Simulation summary

| crystal | space group | case | method | remark | result |
|---|---|---|---|---|---|
| exchange reaction CrO2Cl2(g) + Al(CH3)3(g) → CrO2(CH3)Cl(g) + Al(CH3)2Cl(g) | - | - | transition-state theory with Eckart tunneling on PBE0-D3(BJ)//ωB97X-D3(BJ) | not checked against measurements | log10 k at 100 °C (high-pressure limit, k in cm³ molecule⁻¹ s⁻¹) -16.2; log10 k at 200 °C (high-pressure limit, k in cm³ molecule⁻¹ s⁻¹) -16.0; log10 k at 300 °C (high-pressure limit, k in cm³ molecule⁻¹ s⁻¹) -15.9; log10 k at 400 °C (high-pressure limit, k in cm³ molecule⁻¹ s⁻¹) -15.8 |
| [Sb(C3H2O4)(OH)(H2O)]⁰(aq) | - | seesaw, singlet, ligand bound by 2 carboxyl O; ligand, in any protonation state: malonate | B3LYP-D4/C-PCM with no outer waters | - | highest vibrational wavenumber in the harmonic approximation 3810 cm⁻¹ |
| H–Si(111) (one H on each surface Si) | - | ordered monolayer of the alkene C20H40 (Si-H* + R-CH=CH2 → Si-CH2CH2R*, R = octadecyl), 3.13 molecules/nm², 2 per cell | r²SCAN+rVV10 on rev-vdW-DF2 geometries | this kind of calculation missed its lab check; such changes were mostly too negative | vacuum level shift ΔE_vac on coating, excluding band bending -0.68 eV |
| H on the clean (001) surface of monoclinic WO3 | - | adsorbate surface density 0.92 × 10¹⁸ m⁻² | r²SCAN+rVV10 | the gap nearly closes, so it's sensitive to the cell and method | E_def(surface) 1.12 eV; interaction energy of the deformed adsorbate and surface -3.94 eV; adsorption energy contribution from nonlocal vdW correlation -0.04 eV; change in vibrational zero-point energy (ZPE) due to adsorption 0.32 eV; ω_max of the adsorbate (harmonic) 3387 cm⁻¹ |
| amorphous InGaZnO4 | - | O atom (neighbours Ga at 1.99 Å (which has 5 O), In at 2.12 Å (6 O), In at 2.19 Å (6 O), In at 2.19 Å (6 O)), quenched sample no. 6, free of defects, convolved with a 1 eV broadening function, energies calibrated on the observed peak of ZnO | r²SCAN with a full core hole | not checked against measurements; a learned potential made the glass | oxygen K-edge photoabsorption cross section at peak 1 of 3 1.26 Mb; O K-edge absorption cross section at the 2nd of 3 peaks 0.78 Mb; oxygen K-edge X-ray absorption cross section at peak 3 of 3 0.77 Mb |
| gaseous SiF3(StBu) | - | name: (tert-butanethiolato)trifluorosilane | ωB97M-V//ωB97X-D3(BJ) | not checked against measurements | ionisation energy (vertical) 9.82 eV; adiabatic ionization energy 9.40 eV; EA (adiabatic, anion made up of loosely associated fragments) 0.92 eV; VDE (fragmented anion, loosely held together) 3.52 eV |
| the aqueous equilibrium [Ni(NH3)2(H2O)4]²⁺ ⇌ [Ni(NH3)2(OH)(H2O)3]⁺ + H⁺ | - | - | ωB97M-V/C-PCM//B3LYP-D4 with no outer waters and a literature proton hydration energy | the same calculation in ωB97M-V/SMD missed its lab check | −log₁₀ Ka (T = 25 °C) 10.6 |
| BaMg2Pb2 | No. 129 | DFT-r2SCAN optimised crystal structure | r²SCAN+SOC + Boltzmann transport with a constant mean free path | not checked against measurements | Δρ⊥/ρ0 (orbital, averaged over three axes, Bλ = 100 T·nm) 3.1 %; Δρ⊥/ρ0 (orbital, averaged over three axes, Bλ = 1000 T·nm) 100 %; orbital Δρ∥/ρ0 averaged over three axes at Bℓ = 100 T·nm 0.86 %; orbital Δρ∥/ρ0 averaged over three axes at Bℓ = 1000 T·nm 16 % |
| α-quartz SiO2 | - | N(O) center, global-minimum configuration found for each charge state | r²SCAN | not checked against measurements | relaxation volume in charge state +1 with the Fermi level at the valence band maximum 3.5 Å^3; trace of the relaxation volume tensor for q = +1, EF at the CBM 18.4 Å^3 |
| Al | Fm-3m | Fe on Al's site | r²SCAN | the same calculation in PBEsol missed its lab check | isotropic elastic dipole (positive for lattice expansion) -4.4 eV |
| reaction Hf(CH3)2(Cp)* → Hf(CH3)(Cp)* + CH3* on Si-terminated HfSi(210) (axes b < c < a) | - | - | harmonic transition-state theory on optB88-vdW//rev-vdW-DF2 | the same calculation in rev-vdW-DF2 missed its lab check on barriers | log₁₀ of the forward rate constant kf (s⁻¹) at 200 °C 4.5; log₁₀ of the forward rate constant kf (s⁻¹) at 300 °C 6.0; log₁₀ of the forward rate constant kf (s⁻¹) at 400 °C 7.0; log10 of the reverse rate coefficient in s⁻¹ per surface site at 300 °C, for unit coverages of the reacting species 9.7 |
| the aqueous cleavage of the Ge-O bond of Ge(OH)2F-OSiH3 (a cluster model of SiGe's oxide) by HF | - | 3 further explicit waters, etchant at 1 mol/L, associative path | ωB97M-V/C-PCM//B3LYP-D4 | this method missed its lab check; the change with temperature is unreliable | log10 of the per-bond transition state theory rate in s⁻¹ at 80 °C in 1 M etchant 6.3 |
| amorphous Si3N4 surface with 4.3 NH2 nm⁻² and 4.3 NH nm⁻² | - | reaction N-H* + Hf(NMe2)4 → N-Hf(NMe2)3* + HNMe2 (Hf(NMe2)4 = tetrakis(dimethylamido)hafnium) at a full inhibitor layer of butylamine (bound by BuNH2 → C4H11N*; 1.7 per nm²), less one molecule per cell,, 1.16 nm² slab cell, gas phase at 10 Pa | transition-state theory on optB88-vdW//r²SCAN+rVV10 | not checked against measurements; its edge-sharing tetrahedra may be unusually reactive; one patch of a glass that a learned potential made; the slab has a lower form; with estimated vibrations | log10 of the net rate per site in s⁻¹ at 150 °C, ignoring competing reactions 4.1; log10 of the net rate per site in s⁻¹ at 250 °C, ignoring competing reactions 4.0; log10 of the net rate per site in s⁻¹ at 350 °C, ignoring competing reactions 3.1 |
| Al(C2H5)3 adsorbed on the Al-terminated (001) face of θ-CuAl2 after chlorine preadsorption to 8.2 atoms per nm² | - | supercell area of 1.46 nm² | optB88-vdW//rev-vdW-DF2 | the same calculation in rev-vdW-DF2 missed its lab check on clean surfaces; the surface itself rearranges | adsorption energy (negative values indicate binding) -0.85 eV |
| gaseous Co(dmae)3 | - | dmae: 2-dimethylaminoethoxo | PBE0-D3(BJ) | a ground state's spin is unsure | total dipole moment 1.81 D; HOMO level -5.55 eV; calculated ΔE_HOMO-LUMO 3.90 eV; zero-point vibrational energy 1146.6 kJ mol⁻¹; molar entropy under standard conditions of pressure, 298 K 650 J/(mol K); harmonic wavenumber of the most intense infrared absorption 3031 cm⁻¹ |
| amorphous In-Ga-Zn oxide (In:Ga:Zn = 5:1:6) | - | Zn atom (bonded to 4 O; 3.16 Å from the defect) at an O vacancy holding two H (charge 0; as two H on metals; the missing O was bonded to 3 In; nearest metals In at 2.0 Å, In at 2.4 Å, In at 2.5 Å, In at 2.6 Å and In at 3.1 Å) | HSE06 on r²SCAN geometries | such values missed their lab check; a learned potential made the glass; includes a lasting rearrangement of the glass | nuclear quadrupole coupling constant C_Q of ⁶⁷Zn -11.5 MHz |
| HfO2 (amorphous) between the (0001) faces of two ruthenium electrodes | - | Ru atom (bonded to 9 Ru at 2.56 to 2.78 Å; in the electrode's outer plane) in a stack | LAK ΔSCF on r²SCAN geometries | atoms' shifts narrowly missed their lab check; one small model of the interface; the stack has a lower, rebuilt form | shift in Ru 3d core-electron binding energy (CEBE) on going from RuO4 gas (vacuum-level zero) to the solid (Fermi-level zero) -15.68 eV; Ru 3d BE shift vs. the electrode-interior average -0.44 eV |
| clean W(110) | - | reaction MoCl5 → MoCl4* + Cl* at a full inhibitor layer of diethyl disulfide (bound by Et2S2 → 2 C2H5S*; 2.7 per nm²), less one molecule per cell,, 1.48 nm² slab cell, gas phase at 10 Pa | transition-state theory on rev-vdW-DF2//r²SCAN+rVV10 | not checked against measurements; from a constrained structure, not a true saddle; the inhibitors move aside, over an unknown barrier; with estimated vibrations | Arrhenius activation energy at 400 °C, relative to the adsorbed state 0.52 eV; log10 of the rate constant from the adsorbed state in s⁻¹ at 400 °C 9.3; common logarithm of the rate coefficient for the reverse process (per second) at 400 °C 12.3; log10(r_fwd / s⁻¹) per site at 400 °C, reverse reaction neglected 4.1 |
| CH2C(CH2)CHO adsorbed on the Ru(0001) surface | - | - | r²SCAN+rVV10//rev-vdW-DF2 | the same calculation in rev-vdW-DF2 missed its lab check | energy of formation from CH4(g), H2O(g) and H2(g) 3.21 eV |
| the second intermediate in the aqueous cleavage of the Si-O bond of Si(OH)-O at a corner of the prism Si6O9, on the edge between its two triangles, whose other corners bear H (a cluster model of SiO2) by water | - | 3 further explicit waters, in pure water, associative path; at this point: adduct | ωB97M-V/SMD//B3LYP-D4 | - | Wiberg index of the scissile Si–O bond to the leaving group 0.62; IAO partial charge of the central Si 1.86 e; partial charge on the leaving oxygen from intrinsic atomic orbital analysis -1.01 e |
| the reaction HCl* → Cl* + H* on Mo(110) precovered with 5.3 C per nm² | - | 1.12 nm² cell | r²SCAN+rVV10//rev-vdW-DF2 | the same calculation in rev-vdW-DF2 missed its lab check on clean surfaces' barriers; an adsorbed state may be short-lived; the layer has a lower arrangement that the search missed; the saddle is mainly another motion than the bond's breaking | activation energy (Ea) relative to the adsorbed reactant state 0.05 eV |
| gas-phase dissociation ZrCl3(OtBu)⁻ → ZrCl3 + OtBu⁻ | - | - | ωB97M-V//ωB97X-D3(BJ) | not checked against measurements | energy change on dissociation at 0 K 4.37 eV |
| dimerized (100) face of Si0.5Ge0.5 (2×1 reconstruction, every dimer atom singly H-terminated) | - | reaction Ge-H* + SiH2Cl2 → Ge-Cl* + SiH3Cl, 1.22 nm² slab cell, gas phase at 10 Pa | transition-state theory on r²SCAN+rVV10 | this method missed its lab check on sticking probabilities; one random arrangement of the alloy | log10 of the net rate per site in s⁻¹ at 150 °C, ignoring competing reactions -12.9; log10 of the net rate per site in s⁻¹ at 250 °C, ignoring competing reactions -10.3; log10 of the net rate per site in s⁻¹ at 350 °C, ignoring competing reactions -8.5; log10 of the net rate per site in s⁻¹ at 450 °C, ignoring competing reactions -7.2 |
| wurtzite BeO | - | Mg(Be) center, charge state -2 | r²SCAN | - | smallest eigenvalue of the on-site force-constant matrix of Mg 17.2 eV/Å²; on-site force constant of Mg along the intermediate principal axis 19.3 eV/Å²; maximum principal value of the onsite force-constant tensor Φii of the magnesium atom 26.7 eV/Å² |
| wurtzite GaN with 8.33% Mg and 8.33% Si on the cation sublattice | - | no applied stress, one quasirandom Ga40Mg4Si4N48 supercell, lowest-energy route found for polarity inversion of 48 f.u., path unconstrained | DFT-LDA | not checked against measurements | ferroelectric switching barrier 106.7 meV per formula unit |
| gas-phase oxidative addition of H2O to RhCl(PF3)2 to form RhH(OH)Cl(PF3)2 | - | - | ωB97X-D3(BJ) | - | entropy of activation at 298 K and 1 bar (singlet pathway, from separated reactants) -154.1 J/(mol K); ZPE contribution to ΔH‡ relative to the separated reactants on the singlet surface -1.3 kJ mol⁻¹ |
| a (001) superlattice of rutile TiO2 and GeO2 | - | 2 and 2 cation planes in turn, stress-free, space group P-421m, the ideal rutile cell's axes a ≤ b | DFT-LDA | the same calculation in PBEsol on the r2SCAN+rVV10 structure missed its lab check | ion-clamped dielectric constant in the a direction 5.90; ion-clamped dielectric constant along b 5.90; ε∞ along c 6.61 |
| CoSi2 | No. 225 | freestanding 2.97-nm-thick (111)-oriented thin film, 29-layer slab, Si-terminated on both sides, outermost Si–Si interlayer spacing 1.53 Å before relaxation | PBEsol on rescaled r²SCAN geometries | this method missed its lab check on elements' work functions | work function 5.59 eV |
| anatase TiO2 with 2 In for Ti and 1 O vacancy in 12 formula units | - | lowest arrangement found, stress-free, space group P1 | r²SCAN+rVV10 | not checked against measurements | calculated E_gap 3.12 eV |
| W on Ru's site in amorphous Ru70Ta30 | - | mean over sites | r²SCAN | this method missed its lab check; a learned potential made the glass; some hops don't start from their lowest state; sites were chosen for an easy hop of the host's atom | excess activation energy of vacancy-mediated hopping over Ru's own (hop barrier difference less vacancy binding) -0.27 eV |
| the gas-phase reaction Ti(CF3)(NMe2)3 → Ti(CF3)(NMe2)2 + NMe2 | - | - | a collision-limit estimate on ωB97M-V//PBE0-D3(BJ) | not checked against measurements; unsure, as CCSD(T) disagrees; a species has a lower, rearranged form | log10(k∞,max/s⁻¹) at 200 °C -16.2; log10(k∞,max/s⁻¹) at 300 °C -9.7; log10(k∞,max/s⁻¹) at 400 °C -5.2 |
| BaPdGe3 | No. 107 | DFT-r2SCAN optimised crystal structure | r²SCAN+SOC | - | average Fermi velocity 8.19 ×10⁵ m/s |